formula, space group, system, method, "electronic density of states at the Fermi energy, N(EF) [states/(eV atom)]"
Ta, Im-3m, "free-standing 0.23 nm thick (110) film, 1 atomic layer", PBEsol on rescaled r2SCAN geometries, 1.74